At the r2SCAN level, the cesium thallium fluoride CsTlF2 (No. 12) shows a volume of 25 Å³ per atom.
At the MVS level, Co4GeSi (No. 31) shows a density of states within about 0.4 eV of the Fermi level of 0.892 states/eV per atom, a spin polarisation near the Fermi level of -59.70 % and a largest spin moment on one atom of 1.162 μB.
According to r2SCAN+D3(BJ)-ATM+SOC, the (001) surface of Ag8Al3 (C2/m) (10.1 Å film) has a work function of 4.2 eV.
At the r2SCAN level, a (110) slab of ZrPd2In intermetallic (No. 123) (d_slab = 9.6 Å) shows a mean distance to the nearest neighbour of 2.745 Å, a distance between the film's outermost nuclei of 7.444 Å and a shortest distance between two atoms of 2.675 Å.